Calculated properties

[r2SCAN] K2TlCl3 (space group Immm), (001) surface, 6.7 Å film: EA = 1.06 eV